Simulation summary

In3GaTe2Se2 (space group P3m1), -0.5% biaxial strain in the (0001) plane; PBE+D3(BJ); average volume per atom: 30.8 Å^3/atom
monoclinic Ga8P5As3 (space group Pm, monoclinic); PBEsol; hole effective mass (harmonic mean over directions): 0.165 m_e
rhombohedral InAlAsBi (space group R3m, rhombohedral), cell parameters taken from InAlAsSb; PBE0; theoretical minimum direct energy gap: 0.732 eV
W3MoTe8 (space group P-6m2), +2.4% uniaxial strain along [11-20], other dimensions held; rev-vdW-DF2; hole effective mass (harmonic mean over directions): 1.305 m_e; E_strain: 5.479 meV/atom; longitudinal stress in uniaxial tension (+) or compression (−): 2.847 GPa
monoclinic InB5N6 (space group Cm, monoclinic); PBE; electron effective mass: 0.45 m_e
YNbO4 (space group P-4m2), at 6 GPa; PBEsol; volume change: -3.097 %
tetragonal PtRu2 (space group I4/mmm, tetragonal); PBE; average volume per atom: 14.4 Å^3/atom
tetragonal Ba3Ca3AlBiO2 (space group P-4m2, tetragonal); PBE; lowest zone-centre optic mode frequency (negative when imaginary): -109.6 cm⁻¹